DFT results

With r2SCAN meta-GGA, we obtain for P substituting for Si at the Σ11 (113)[1-10] symmetric tilt grain boundary in fluorite NiSi2 (substituting for Si 3.1 Å from the boundary plane, one solute atom per 0.72 nm²) (remark: not checked against measurements) a solute binding energy relative to a substitutional site in bulk NiSi2, negative if bound of -0.35 eV.
With r2SCAN meta-GGA, we obtain for a Zn atom (bonded to 4 O; 2.36 Å from the defect) at an O vacancy holding two H (charge +2; as one H on metal and a hydroxyl; the missing O was bonded to 2 Ga and 1 Zn; nearest metals Ga at 1.8 Å, Zn at 1.9 Å, Ga at 2.0 Å, Ga at 3.2 Å and Ga at 3.4 Å) in amorphous InGaZnO_x (In/Ga/Zn molar ratio 1/1/4) (remark: not checked against measurements; a learned potential made the glass; without the cell's charged background, about 0.2 eV higher per unit of positive charge; with the core hole its sign may differ) an initial-state Zn 1s core-level binding energy shift relative to the Zn average in the defect-free film of 0.27 eV and a Zn 1s binding energy shift in the initial-state approximation, relative to the same atom without the defect of 0.48 eV.
With r2SCAN+rVV10, we obtain for MoCl5 adsorbed on a full inhibitor layer of pivalic acid (bound by tBuCOOH → C5H9O2* + ½ H2; 3.9 per nm²) on bare TiN(100) (1.78 nm² cell) (remark: not checked against measurements; the adsorbed precursor is ionized, so this holds only at about one per cell; the reference layer relaxed to a lower form) a molecular adsorption energy, E(surface + molecule) − E(surface) − E(molecule) of -1.63 eV.
With ωB97M-V//ωB97X-D3(BJ), we obtain for the gas-phase dissociation SiMeBr3⁻ → SiBr3⁻ + CH3 (remark: not checked against measurements) a dissociation energy D_0 of 1.43 eV.
Calculations on gaseous SiF(NH2)2 (name: diamidofluorosilicon) with CCSD(T)//ωB97X-D3(BJ) (remark: not checked against measurements) yield a vertical ionization energy of 7.97 eV, an adiabatic ionization energy of 6.32 eV, a vertical first electron affinity of 0.56 eV, an electron affinity (adiabatic) of 1.15 eV and a vertical photodetachment energy of the anion of 2.20 eV.
Calculations on the aqueous cleavage of the Si-Sb bond of SiH2(OH)-SbH2 (a cluster model of antimony-doped silicon) by HF2⁻ (1 M etchant, 3 more waters treated explicitly, associative channel) with ωB97M-V/SMD//B3LYP-D4 (remark: this method missed its lab check; in ωB97M-V/SMD it lies below a neighboring minimum, so is no barrier from that side) yield a Gibbs free energy of TS2 (Si–Sb bond cleavage with H transfer) relative to the separated reactants at 25 °C of 26.2 kJ mol⁻¹.
With RPBE//rev-vdW-DF2, we obtain for AlHBr adsorbed on W(110) (remark: the same calculation in rev-vdW-DF2 missed its lab check; some starts fell apart, so it may be short-lived) a formation energy from bulk Al and gaseous HBr of -2.68 eV.
With HSE06 hybrid DFT, we obtain for polar orthorhombic (Pca21) ZrO2 with Ga on 3.12% of the cation sites and F on 1.56% of the anion sites (fully relaxed, one Zr31GaO63F special quasirandom structure (SQS), single-domain, x_1 along the long axis and x_3 along P, with P referenced to fluorite) (remark: not checked against measurements) a piezoelectric modulus d33 of -1.6 pm/V, a piezoelectric modulus d31 of -5.4 pm/V, a piezoelectric modulus d32 of -2.4 pm/V, a piezoelectric modulus d15 of -5.3 pm/V, a piezoelectric modulus d24 of 7.9 pm/V and an effective thin-film piezoelectric constant d33,f, clamped in plane, along c of -3.65 pm/V.
Calculations on Al(N(CH3)2) adsorbed on Al/Ni-terminated NiAl(110) precovered with 6.4 O per nm² (0.94 nm² surface supercell) with rev-vdW-DF2 (remark: the search may have missed a lower arrangement of the layer) yield a net charge of the adsorbed species by Bader analysis of 1.53 e, a ΔΦ (after minus before adsorption) of -0.88 eV and a highest-frequency harmonic mode of the adsorbate of 2982 1/cm.
Calculations on the aqueous cleavage of the Ge-O bond of GeF3-OGe(OH)3 (a cluster model of GeO2) by HF with H3O⁺ (3 further explicit waters, etchant at 1 mol/L, its parts already together, associative path) with LC-ωPBE-D3(BJ)/SMD//B3LYP-D4 (remark: this method missed its lab check) yield a Gibbs energy change ΔG for forming the prereaction complex from the separated reactants at 25 °C of 34.7 kJ mol⁻¹, a relative free energy ΔG of the adduct IM1 at 25 °C (separated reactants taken as zero) of -1.7 kJ mol⁻¹, a Gibbs free energy of TS2 (Ge–F bond formation with H transfer) relative to the separated reactants at 25 °C of 23.2 kJ mol⁻¹, a Gibbs free energy change from the separated reactants to the second intermediate, an adduct, at 25 °C of -30.7 kJ mol⁻¹, a ΔG(INT3, adduct) vs. separated reactants at 25 °C of -26.0 kJ mol⁻¹ and a Gibbs free energy of TS4 (Ge–O cleavage and H transfer) relative to the separated reactants at 25 °C of 11.3 kJ mol⁻¹.
With RPBE//rev-vdW-DF2, we obtain for the Ru(0001) surface reaction AlH3(N(CH3)3) → AlH3 + N(CH3)3 (all species adsorbed) (remark: this method puts whole depositions too far uphill) a reaction energy with each species adsorbed separately of 0.96 eV.
Calculations on the reaction O-[C5H13O2Si]* + MoO2Cl2 → O-MoOCl2(O[C5H13O2Si])* at a full inhibitor layer of trimethoxy(propyl)silane (bound by Si(nPr)(OMe)3 + H* → SiC5H13O2* + CH4O; 2.3 per nm²) on hydroxylated m-ZrO2(-111) with 4.5 × 10¹⁴ bridging OH/cm² (1.33 nm² surface unit cell, gas-phase pressure of 10 Pa) with transition-state theory on r2SCAN+rVV10 (remark: not checked against measurements; from a constrained structure, not a true saddle; the true top may be higher; with estimated vibrations) yield a log10 of the frequency factor for reaction of the adsorbed molecule in s⁻¹ at 400 °C of 11.0 and a log10[k(400 °C)/s⁻¹] for the adsorbed precursor state reacting of 5.3.
Calculations on an O atom (bonded to 3 In; 3.13 Å from the defect) at an O vacancy (charge 0; the missing O was bonded to 4 In; nearest metals In at 2.0 Å, In at 2.0 Å, In at 2.4 Å, In at 2.7 Å and In at 4.0 Å) in non-crystalline In2O3 with HSE06 on r2SCAN geometries (remark: such values missed their lab check; a learned potential made the glass; it may ionize in a larger cell) yield a ¹⁷O NMR quadrupolar coupling parameter C_Q of 2.74 MHz.
Calculations on the reaction MoCl5 → MoCl5* (between the inhibitors) at a full inhibitor layer of bis(dimethylamino)dimethylsilane (bound by SiMe2(NMe2)2 + H* → SiC4H12N* + C2H7N; 1.8 per nm²) on a-Al2O3 slab with 7.2 surface OH per nm² (1.11 nm² surface unit cell, gas-phase pressure of 10 Pa) with transition-state theory on rev-vdW-DF2//r2SCAN+rVV10 (remark: not checked against measurements; from a constrained structure, not a true saddle; one patch of a glass that a learned potential made; the slab has a lower form; the top may be a constrained point on the way into the layer; with estimated vibrations) yield a log10[k(400 °C)/s⁻¹] for the adsorbed precursor state reacting of 9.7.
Calculations on a neutral He atom interacting with a neutral Kr atom in vacuum (lowest potential curve found, separated-atom asymptote set to zero) with scalar-relativistic Hartree-Fock (remark: the same calculation in r2SCAN missed its lab check on noble gases' repulsion below 80 eV) yield an interatomic potential energy U(r) at r = 2.2 Å of 0.557 eV, an interatomic potential energy U(r) at r = 2.4 Å of 0.276 eV, an interatomic potential energy U(r) at r = 2.6 Å of 0.135 eV, an interatomic potential energy U(r) at r = 2.8 Å of 0.066 eV and an interatomic potential energy U(r) at r = 3 Å of 0.032 eV.
Calculations on the aqueous cleavage of the Hf-N bond of Hf(OH)3-NH2 (a cluster model of the oxidised surface of a nitride of Hf) by F⁻ (3 further explicit waters, etchant at 1 mol/L, a path on which the metal first binds the new group) with ωB97M-V/SMD//B3LYP-D4 (remark: this method missed its lab check; includes the metal's uptake of water; the metal may hold too few waters) yield an electronic complexation energy (reactant complex minus separated reactants) of -178.8 kJ mol⁻¹, an electronic energy of transition state 1 (hafnium–fluorine bond formation) referenced to the infinitely separated reactants of -157.1 kJ mol⁻¹, an electronic energy of the intermediate (bond intact, new non-water ligand on the metal) relative to separated reactants of -208.7 kJ mol⁻¹, an electronic energy of the hafnium–nitrogen bond cleavage transition state (TS2) referenced to the infinitely separated reactants of -168.0 kJ mol⁻¹ and an electronic energy of the post-reaction complex with respect to the separated reactants of -196.2 kJ mol⁻¹.